Simulation summary

AlN(0001), with three F for every four top Al atoms, surface Al atom (bonded to F and 3 N; 1.7 Å below the adsorbate-free surface's top heavy atom; one of 2 alike) beside reacted HBr (split into Br (on Al) and H (on F)), coverage 1.00 per nm² by r2SCAN+rVV10 (remark: the slab has an unscreened polarization field; other products may be lower) → bond length Al-F 1.66 Å, shortest bond length Al-N 1.89 Å, longest bond length Al-N 1.92 Å